crystal  symmetry  functional  transverse speed of sound in a polycrystal [km/s]  elastic Debye temperature [K]
O10SnTi2Zn2Zr  Cm  SevenNet-0 (machine-learned potential)  3.033  434.5
Ag5AuCu  P2/m  EAM (force field)  1.705  225.2
GaAl3Sb2As2  Amm2  PET-OMat-S (machine-learned potential)  2.790  308.3
BiI2Nd2O8Sb3  I4mm  SevenNet-0 (machine-learned potential)  1.898  237.4